Calculated properties

Compound & System & Method & Remark & Result \\
\hline
clean TiN(100) surface & reaction [C8H18O3P]* + Ru(tmm)(CO)3 → [C8H18O3P]Ru(tmm)(CO)2* + CO (Ru(tmm)(CO)3 = tricarbonyl(trimethylenemethane)ruthenium) at a full inhibitor layer of octylphosphonic acid (bound by OctPO3H2 → PC8H18O3* + ½ H2; 5.0 per nm²), less one molecule per cell,, 1.78 nm² supercell & r2SCAN+rVV10 & not checked against measurements; from a constrained structure, not a true saddle & saddle-point energy relative to the isolated reactants 3.31 eV \\
amorphous Si3N4 with 4.3 NH2 and 4.3 NH per nm² & reaction C8H18O3P* + H* → C8H18 + HO3P* at a full inhibitor layer of octylphosphonic acid (bound by OctPO3H2 + NH2* → PC8H18O3* + NH3; 4.3 per nm²), 1.16 nm² cell & transition-state theory on HSE06-D3(BJ)//r2SCAN+rVV10 & r2SCAN+rVV10 missed its lab check on layers' densities and losses; its edge-sharing tetrahedra may be unusually reactive; one patch of a glass that a learned potential made; other bonds change too; the slab has a lower form & base-10 logarithm of the per-site net rate in s⁻¹ at 150 °C, assuming no competing reactions -21.2; base-10 logarithm of the per-site net rate in s⁻¹ at 250 °C, assuming no competing reactions -14.5; base-10 logarithm of the per-site net rate in s⁻¹ at 350 °C, assuming no competing reactions -10.0; base-10 logarithm of the per-site net rate in s⁻¹ at 450 °C, assuming no competing reactions -6.7 \\
bare TiC(100) & reaction MoOCl4 → MoCl4* + O*, 1.21 nm² cell, gas at 10 Pa & transition-state theory on optB88-vdW//r2SCAN+rVV10 & r2SCAN+rVV10 missed its lab check on sticking probabilities; with estimated vibrations & log10 of the first-order rate constant for reaction of the adsorbed species, in s⁻¹, at 250 °C -3.5 \\
ruthenium (0001) with 100% of its fcc hollows filled by adsorbed H & reaction HfCp(NMe2)3 → Hf(C5H5)(NMe2)2* + NMe2* (HfCp(NMe2)3 = (cyclopentadienyl)tris(dimethylamido)hafnium), 1.01 nm² supercell & optB88-vdW//r2SCAN+rVV10 & not checked against measurements & energy change of reaction from isolated reactants to adsorbed products -0.20 eV \\